Computed values

Compound	Space group	Method	Remark	d_avg (In site to first-shell neighbours) [Å]
In5BN5P	Cm	r2SCAN	doubtful: the result may have an error that comes from the set-up or the analysis	2.215
In6N3As2Sb	Cm	r2SCAN	-	2.238
In3Ga5C6	Pm	r2SCAN	-	2.210
Ni2Cu4In7Sn	Pm	r2SCAN	-	2.784
Co2CuIn4	C2/m	r2SCAN	-	2.949
In3Te2S2	C2/m	PBEsol	-	2.658
Ga2InNAs2	P3m1	r2SCAN	doubtful: the result may have an error that comes from the set-up or the analysis	2.472
AuAg2In4	C2/m	PBEsol	-	2.953
In2IBr	C2/m	rev-vdW-DF2	-	2.895